Simulation summary

Calculations on a lattice N atom given an initial recoil energy in Si<sub>2</sub>N<sub>2</sub>O (sinoite-type, c < b < a setting, 3-coordinated by Si, 200-atom cell, T = 0 K, PKA direction ~3° from [001], 63° from the closest bond direction, passing 0.2 Å from the N atom 4.8 Å ahead, one run, E<sub>PKA</sub> = 61.6 eV) with DFT-r2SCAN (remark: not checked against measurements) yield an energy stored in the relaxed damage of 7.96 eV. With DFT-PBEsol, we obtain for In_Ir at the 1/2⟨110⟩ edge dislocation in Ir (space group Fm-3m) (Burgers vector b = 1/2⟨110⟩, ξ = ⟨112⟩, glide on (111), linear defect density of 1 per 9.4 Å) a distance from In to its nearest atom (in the bulk) of 2.75 Å and a Löwdin charge of In (in the bulk) of -0.74 e. Calculations on a shorted capacitor of wurtzite Al0.67Sc0.33N (0001) on Pt(111) and under W-ended WN(0001) (8 cation planes thick, ordered alloy with zigzag chains of the rarer cation, fcc Pt and NiAs-type WN strained to fit the film, abrupt single-domain model, polarized away from the top interface) with LDA on r2SCAN+rVV10 geometries (remark: the same calculation in HSE06 missed its lab check) yield an electron barrier (interface that the polarization points away from) of 0.53 eV, an electron barrier (interface that the polarization points toward) of 1.86 eV, a hole barrier (interface that the polarization points away from) of 2.35 eV and a hole barrier (interface that the polarization points toward) of 1.01 eV. With HSE06-D3(BJ)//r2SCAN+rVV10 with a CCSD(T) cluster correction, we obtain for the etch step (*O)SiF(CH3)2 + HCl(g) → *OH + SiClF(CH3)2(g) (HCl breaking the last Si-O back bond) on α-cristobalite SiO2(101) with 4.9 single silanols per nm² (1.63 nm² cell) (remark: r2SCAN+rVV10 missed its lab check on barriers) an activation barrier (from the adsorbed state) of 1.37 eV, a transition-state energy (relative to the separated reactants) of 0.99 eV and a reverse barrier (from the adsorbed products) of 0.92 eV. Calculations on a defect pair of C replacing N and Ge replacing Al in wurtzite AlN (charge +1, spin 1/2, about Cs symmetry, nucleus: Ge with 3 N at 1.88 to 1.89 Å and 1 C at 1.89 Å, part of the defect, 1.89 Å from the atom with the most spin) with r2SCAN on HSE06 geometries (remark: the isotropic part lacks core polarization) yield an isotropic ⁷³Ge hyperfine coupling a of 14.4 MHz and an axial ⁷³Ge hyperfine coupling b (A∥ = a + 2b) of 0.42 MHz. With r2SCAN on r2SCAN+rVV10 geometries, we obtain for reacted BCl3 (split into BCl2 (on C and Si) and Cl (on Si)) on clean 4H-SiC (11-20) (adsorbed at an areal density of 0.93/nm²) (remark: other products may be lower) a shift of the vacuum level by the adsorbate (relative to the adsorbate-free surface) of -0.27 eV. With DFT (LDA), we obtain for Ti-doped antipolar orthorhombic Pbca HfO<sub>2</sub> with 12.5% of the cation sites occupied by Ti (polar-phase (001) in-plane lattice, ε<sub>∥</sub> = +2%, this phase in its lowest-energy epitaxial orientation, single quasirandom Hf<sub>28</sub>Ti<sub>4</sub>O<sub>64</sub> supercell) (remark: not checked against measurements) an energy relative to the polar Pca21 film of -21.2 meV per formula unit. With PBEsol on r2SCAN geometries, we obtain for an extra Sn atom in amorphous Cu50Zr50 (relaxed from the largest voids, mean over sites) (remark: the same calculation in r2SCAN missed its lab check; a learned potential made the glass; other atoms move most in some hops; single hops understate the barrier to diffusion) a barrier of the easiest single hop of 1.12 eV. With r2SCAN+rVV10, we obtain for the band of the skeletal bend at C bonded to Al and O (mixed with the skeletal bend at Al bonded to 9 Al and C; one mode per cell) at the reacting site after the step Ru(dmbd)(CO)3 → Ru(dmbd)(CO)2* + CO* (dmbd = 2,3-dimethylbutadiene) on uncovered (111) face of aluminum (A<sub>cell</sub> = 1.1 nm²) (remark: not checked against measurements; the product may have lower forms) an infrared intensity (per cell, field normal to the surface) of 0.1 km/mol. Calculations on an N atom (in C6H18N3Zr; bonded to 2 C and Zr) of the adsorbed product of the step Zr(NMe2)4 → Zr(NMe2)3* + NMe2* on bare (10-10) facet of hexagonal wurtzite ZnO (adsorbed at an areal density of 0.75/nm²) with PBEsol ΔSCF on r2SCAN+rVV10 geometries (remark: not checked against measurements; the product may have lower forms) yield a core-level N 1s binding-energy shift (relative to N bonded to 2 C and Zr in gaseous Zr(NMe2)4) of 0.36 eV. Calculations on the product complex of the gas-phase protolysis Rh(EtCp)(CO)2 + HBr → RhBr(CO)2 + EtCpH (singlet; EtCpH: 1-ethylcyclopentadiene) with ωB97X-D3(BJ) yield an entropy at 298 K and 1 bar relative to the separated reactants of -141.3 J/(mol K) and a total Hirshfeld charge on the first reactant's atoms of 0.28 e. With r2SCAN+rVV10, we obtain for a metal-ferroelectric-metal stack of (001)-oriented Pca2_1 Hf<sub>0.5</sub>Zr<sub>0.5</sub>O<sub>2</sub> and Si-terminated CoSi<sub>2</sub>(001) at zero bias (8 cation planes thick, ordered alloy, fluorite-type CoSi2 strained to fit the film, abrupt single-domain model, polarization counted from cubic fluorite, with 1/2 N added for each outermost cation at its top interface, polarized away from the top interface, planes counted from the interface that the polarization points away from) (remark: not checked against measurements; the electrode is strained by up to 5.1%) a mean cation Bader charge in cation plane 1 of 2.63 e, a mean cation Bader charge in cation plane 2 of 2.67 e, a mean cation Bader charge in cation plane 3 of 2.67 e, a mean cation Bader charge in cation plane 4 of 2.67 e, a mean cation Bader charge in cation plane 5 of 2.67 e and a mean cation Bader charge in cation plane 6 of 2.67 e. Calculations on a Zn atom (bonded to 5 O at 1.94 to 2.37 Å) in amorphous InGaZnO_x (In/Ga/Zn molar ratio 1/4/1) (quenched sample no. 8, free of defects) with LAK on r2SCAN geometries (remark: such values missed their lab check; a learned potential made the glass; the sign means little, as η is near 1) yield a quadrupole coupling C_Q of ⁶⁷Zn of -20.3 MHz. With DFT-r2SCAN, we obtain for Bi at a Σ = 13 (431)[-111] symmetric tilt GB in face-centred cubic Cu (most favorable segregation site, 1 solute per 0.98 nm²) a shortest Bi-Cu distance from the solute of 2.68 Å, a Bader charge of the Bi solute of 0.22 e and a Voronoi volume of the Bi solute of 15.9 Å³. Calculations on the band of the symmetric Al-O stretch of OH bonded to two Al (one mode per cell) on a-Al<sub>2</sub>O<sub>3</sub> (7.2 OH/nm²) (A<sub>cell</sub> = 1.1 nm²) with r2SCAN+rVV10 (remark: one small patch, and a learned potential made the glass) yield a mean length of the stretching bonds of 1.838 Å and a Cartesian force constant between the bond's two atoms (along the bond) of 9.5 eV/Å². With r2SCAN on HSE06 geometries, we obtain for a defect pair of La replacing Hf and Ta replacing Hf in hafnium oxide (HfO<sub>2</sub>) (space group Pca2<sub>1</sub>) (q = +1, S = 1/2, approximately C1 symmetry) (remark: a lower, rearranged state exists; the electron may be partly the host's own) a net spin on all the Hf atoms of -0.02 electrons, a net spin on all the La atoms of 0.03 electrons, a net spin on all the O atoms of 0.99 electrons and a net spin on all the Ta atoms of 0.00 electrons. With r2SCAN+rVV10, we obtain for parallel bilayer GaS with AbbA BccB stacking (out-of-plane pressure of 4 GPa, stacking labeled bottom to top, anions in uppercase) (remark: not checked against measurements) an interlayer spacing between the facing atomic planes of 2.768 Å, an electrostatic potential step (vacuum above minus below) of -28.4 mV, an interlayer shear mode of rigid layers of 28.3 cm-1, an interlayer breathing mode of rigid layers of 53.3 cm-1, a mean electrostatic potential at the upper layer's atoms minus the lower's of -28.3 mV and an electron transfer from the lower layer to the upper of 1.52 ×10¹² cm⁻². Calculations on a Ge dangling bond (backed by two Si and one Ge) near the interface of SiO2 on relaxed Si0.75Ge0.25(001) (0.9 Å into the Si0.75Ge0.25 from interface 1, total charge 0, reaction: Ge• + HF → Ge-F + H) with HISS (remark: one path at one site in one model; not checked against measurements) yield a reaction energy from separated reactants to separated products of 1.02 eV. Calculations on the reaction RhH(PF3)4(g) + Al(N(CH3)2)3(g) → RhAl(s) + HN(CH3)2(g) + 4 PF3(g) + 2 CH3NCH2(g) + H2(g) with ωB97M(2) with measured sublimation enthalpies and rev-vdW-DF2's formation energy of the solid (remark: the same calculation in ωB97M-V missed its lab check) yield a reaction enthalpy at 298 K of 3.12 eV. With DFT-r2SCAN, we obtain for a Ga atom (neighbours O at 1.84, 1.86, 1.86, 1.94 and 2.10 Å; nearest metal Ga at 2.87 Å; 4.7 Å from the defect) at an O vacancy with one H 2.9 Å away (charge 0; as H on metal; the missing O was bonded to 3 Ga; the metals nearest to the vacant site are Ga at 1.4 Å, Ga at 1.8 Å, Ga at 2.6 Å, Ga at 3.4 Å and Ga at 3.5 Å) in Ga<sub>2</sub>O<sub>3</sub> with an amorphous structure (remark: a learned potential made the glass; this form is never the stable one in HSE06) a net s spin on the atom (in its PAW sphere) of 0.003 electrons, a net p spin on the atom (in its PAW sphere) of 0.004 electrons and a net d spin on the atom (in its PAW sphere) of 0.001 electrons. Calculations on a defect pair of P replacing Si and a vacancy on the Si sublattice in HfSiO<sub>4</sub> (space group I4<sub>1</sub>/amd) (defect charge -3, C1 point symmetry) with DFT-r2SCAN (remark: the structure may be metastable in r2SCAN) yield a mean distance from P to 4 O neighbours (for the defect's P) of 1.534 Å and a net spin moment of 0 μB. With harmonic transition-state theory on optB88-vdW//rev-vdW-DF2, we obtain for the step CH<sub>2</sub>NCCH* → CHCN* + CH<sub>2</sub>* on the θ phase of CuAl<sub>2</sub>, (101) facet, Al/Cu-terminated (remark: the same calculation in rev-vdW-DF2 missed its lab check on barriers) a log10 of the forward rate constant in s⁻¹ (200 °C) of 2.7, a log10 of the forward rate constant in s⁻¹ (300 °C) of 4.6, a log10 of the forward rate constant in s⁻¹ (400 °C) of 6.0, a log10 of the backward rate constant in s⁻¹ (300 °C, per site at unit coverages) of -1.3 and a log10 of the reaction probability per collision from the gas (300 °C) of 0.0. Calculations on Co replacing Al in rhombohedral LaAlO<sub>3</sub> (overall spin moment 1 μB when the defect charge is +1, 0 μB when it is 0) with HISS yield a mass-weighted displacement ΔQ between the charge states (+1/0) of 1.37 amu^½ Å and a largest displacement of an atom between the charge states (+1/0) of 0.05 Å. With DFT-PBEsol, we obtain for one Co atom adsorbed on two Nb monolayers grown pseudomorphically on Ta(110) (remark: the same calculation in r2SCAN+rVV10 missed its lab check on metal adatoms; functionals disagree on its spin; the added element's arrangement is assumed) an adsorption energy from the free atom (negative if bound) of -5.101 eV.